Computed values

crystal, system, functional, remark, result
gaseous Ni(iPr-amd), "name: (N,N'-diisopropylacetamidinato)nickel", ωB97M-V//ωB97X-D3(BJ), not checked against measurements; spin-contaminated; lacks the spin-orbit correction, adiabatic electron affinity including structural rearrangement of the anion 0.44 eV
gaseous AlH(NEtMe2), name: (ethyldimethylamine)hydridoaluminium, CCSD(T)//ωB97X-D3(BJ), not checked against measurements; more diffuse functions might bind the anion more; the ion is at best metastable; a dipole-bound anion wouldn't show in this basis, adiabatic electron affinity (anion is a weakly bound complex of fragments) -0.36 eV
gaseous CF3CF=CHF, "name: (Z)-1,2,3,3,3-pentafluoropropene", CCSD(T)//ωB97X-D3(BJ), the ion is twisted about the double bond; the ion is at best metastable, AEA -0.15 eV
gaseous Ge(OH)(dmap), name: (1-dimethylamino-2-propoxo)(hydroxo)germanium, B2GP-PLYP-D3(BJ)//ωB97X-D3(BJ), not checked against measurements; the ion is at best metastable; a dipole-bound anion wouldn't show in this basis, adiabatic electron affinity including structural rearrangement of the anion -0.38 eV
gaseous TiHF, name: fluorohydridotitanium, r2SCAN-D4//ωB97X-D3(BJ), not checked against measurements; a ground state's spin is unsure, AEA 0.65 eV; anion vertical detachment energy 0.69 eV
gaseous FeBr2(CO), name: dibromo(carbonyl)iron, B2GP-PLYP-D3(BJ)//ωB97X-D3(BJ), not checked against measurements; spin-contaminated, AEA 2.73 eV; anion vertical detachment energy 3.36 eV
gaseous SiCl3Br, name: bromotrichlorosilane, CCSD(T)//ωB97X-D3(BJ), not checked against measurements, AEA 0.81 eV; anion vertical detachment energy 2.76 eV
gaseous BF2Br, name: bromodifluoroborane, r2SCAN-D4//ωB97X-D3(BJ), not checked against measurements; the ion is at best metastable, AEA 0.22 eV; anion vertical detachment energy 1.89 eV
gaseous AlMe2(nBu), name: butyldimethylaluminium, r2SCAN-D4//ωB97X-D3(BJ), not checked against measurements; the ion is at best metastable, AEA 0.12 eV; anion vertical detachment energy 0.83 eV
gaseous CHF2CF2CF2, -, ωB97M-V//ωB97X-D3(BJ), not checked against measurements, AEA 1.95 eV
gaseous C3F5O (SMILES FC(F)(F)[C]1OC1(F)F), -, ωB97M-V//ωB97X-D3(BJ), not checked against measurements, AEA 2.67 eV
gaseous SF2, name: sulfur difluoride, r2SCAN-D4//ωB97X-D3(BJ), this method's mean absolute error is over its lab check's limit, AEA 1.71 eV